DFT results

[DD-PBE0 on HSE06 geometries] rutile stannic oxide (P4₂/mnm), Sn-site Al paired with Sn-site Zn (Al_Sn–Zn_Sn), charge -2, spin 1/2, about Cs symmetry, nucleus: Sn with 6 O at 2.02 to 2.09 Å, 4.8 Å from the atom with the most spin (remark: the isotropic part lacks core polarization): ¹¹⁹Sn isotropic hyperfine parameter = 16.0 MHz, anisotropic ¹¹⁹Sn hyperfine coupling constant b (A∥ = a + 2b) = 0.42 MHz